Calculated properties

* MgPd3Au3 (P63/m): PBEsol density of states within about 0.4 eV of the Fermi level 0.349 states/eV per atom, shear modulus (Hill average) 47.70 GPa, Young's modulus (Hill average) 130.2 GPa, elastic constant C11 241.3 GPa, elastic constant C12 135.5 GPa, elastic constant C13 108.2 GPa
* GaAl3N2As2 (P3m1), neutral As vacancy (next to 4 Al), 32-atom cell: HSE06 density of states within about 0.4 eV of the Fermi level 0.080 states/eV per atom